Computed values

O5Ta2 in Cmmm, #65 | GGA-PBEsol | total energy with respect to the Pmmn structure -0.020 meV atom⁻¹
ordered Hf0.5Zr0.5O2 in P2_1/c, #14 | MACE-MPA-0 (machine-learned potential) | total energy with respect to the Pmmn structure -11.00 meV atom⁻¹